Computed values

Compound & Space group & Case & Theory & Remark & Result \\
\hline
[GeF$_4$(OH)(H$_2$O)]⁻ + HF = [GeF$_5$(H$_2$O)]⁻ + H$_2$O (aqueous) & - & - & ωB97M-V/C-PCM//B3LYP-D4 with no outer waters & not checked against measurements, and ωB97M-V/SMD's mean absolute error on binding constants is 8.1 log units & decimal logarithm of the equilibrium constant K at 25 °C 6.6 \\
CNH adsorbed on Co/Si-terminated CoSi(100) & - & - & optB88-vdW//rev-vdW-DF2 & the same calculation in rev-vdW-DF2 missed its lab check & reaction energy to form it from the gases CH$_4$, NH$_3$ and H$_2$ 1.62 eV \\
otherwise clean GaN(10-10), with one In atom in the nearest like top site that isn't bonded to the site & - & reaction H* + H* → H2(g) (recombinative desorption) at two bonded surface atoms (Ga-H and N-H), 1.32 nm² cell & HSE06-D3(BJ)//r2SCAN+rVV10 & r2SCAN+rVV10 missed its lab check on barriers & reaction barrier 2.53 eV; E$_a$,rev (from adsorbed products) 0.69 eV \\
trigonal V$_2$N & P$\bar{3}$1m & copper substitutional on vanadium ($\mathrm{Cu_{V}}$) & DFT-r2SCAN & not checked against measurements & dissolution energy of Cu with elemental bulk Cu and V as reference states 2.76 eV \\
gallium-doped Hf$_{0.5}$Zr$_{0.5}$O$_2$, antipolar orthorhombic phase (Pbca), 6.25% of cation sites doped, 1.56% of oxygen sites vacant as compensation & - & clamped to the polar phase's (111) plane at +2% biaxial strain, in its own lowest orientation, one quasi-random Hf15Zr15Ga2O63 cell & HSE06 on r2SCAN+rVV10 geometries & not checked against measurements & calculated electronic band gap (counting any defect levels) 5.40 eV \\
anatase TiO$_2$ & - & cerium substitutional on titanium (CeTi) & DFT-HSE06 & less sure for a partly filled d or f shell; the carriers may be the host's own; a charge may not be stable; the host's gap is unsure; not checked against measurements & E(+3/+2) - E$_{VBM}$ 0.80 eV; E$_{CBM}$ - E(+3/+2) 2.89 eV; E(+2/0) - E$_{VBM}$ 1.08 eV; E$_{CBM}$ - E(+2/0) 2.61 eV \\
tetragonal AuPb$_3$ & I$\bar{4}$2m & r2SCAN structure & LAK + Boltzmann transport with a constant mean free path & not checked against measurements & transverse Lorentz-force magnetoresistance Δρ/ρ (mean over three axes, B × MFP = 100 T nm) 5.7 %; transverse Lorentz-force magnetoresistance Δρ/ρ (mean over three axes, B × MFP = 1000 T nm) 110 %; orbital Δρ$_∥$/ρ$_0$ averaged over three axes at Bℓ = 100 T·nm 3.2 %; orbital Δρ$_∥$/ρ$_0$ averaged over three axes at Bℓ = 1000 T·nm 41 % \\
In-Ga-Zn oxide (amorphous, 3:2:1 metal atomic ratio) & - & O atom (bonded to 1 In and 3 Ga; to 1 In and 2 Ga without the defect; 3.09 Å from the defect) at interstitial H (charge -1; as H on metal; nearest metals Ga at 1.6 Å, In at 2.5 Å, In at 2.7 Å, Ga at 3.2 Å and Ga at 3.3 Å) & DFT-r2SCAN & such values missed their lab check; a learned potential made the glass; usually not the lowest form at this charge; includes a lasting rearrangement of the glass & nuclear quadrupole coupling constant C_Q of ¹⁷O -2.89 MHz; asymmetry parameter of the nuclear quadrupole interaction 0.20 \\
the product complex of the gas-phase ligand exchange Pt(acac)2 + Al(CH3)3 → Pt(acac)(CH3) + Al(acac)(CH3)2 & - & singlet; acac: acetylacetonate & PBE0-D3(BJ)//ωB97X-D3(BJ) & not checked against measurements & H(298 K) − ΣH(free reactants, 298 K) -290.1 kJ mol⁻¹ \\
hexagonal GaN & P6$_3$mc & wurtzite structure, in compression along [10-10], other stresses relaxed & DFT-r2SCAN & - & bond distance r_Ga–N (bond stretched most by the load, compressive strain 0%) 1.949 Å; bond distance r_Ga–N (bond stretched most by the load, compressive strain 0.8%) 1.946 Å; bond distance r_Ga–N (bond stretched most by the load, compressive strain 2%) 1.943 Å; bond distance r_Ga–N (bond stretched most by the load, compressive strain 4%) 1.939 Å; bond distance r_Ga–N (bond stretched most by the load, compressive strain 6%) 1.936 Å; bond distance r_Ga–N (bond stretched most by the load, compressive strain 8%) 1.934 Å \\
Lu2Ni3Si5 & Ibam & r2SCAN structure, axes c < a < b & DFT-r2SCAN & - & ρ₀λ product along a (constant mean free path approximation) 32.4 ×10⁻¹⁶ Ω m²; (ρ₀λ)_b, constant mean free path 21.5 ×10⁻¹⁶ Ω m²; c-axis ρ₀λ figure of merit in the constant-mean-free-path approximation 19.1 ×10⁻¹⁶ Ω m²; ρλ product (constant mean free path, from the direction-averaged conductivity) 23.1 ×10⁻¹⁶ Ω m² \\
an As dangling bond (backed by one Al, one Ga and one In) near the interface of Al2O3 on As-terminated In0.5Ga0.5As(001) & - & 1.0 Å into the In0.5Ga0.5As from interface 2, the lower As-terminated (001) face of In0.5Ga0.5As against Al2O3, total charge +1, reaction: As-H + H on an anion → bare As + H2 & DFT-r2SCAN & one path at one site in one model; the bonds that change differ from those named; an end point may not be fully relaxed; the path dips below its start; not checked against measurements & reaction energy 0.46 eV \\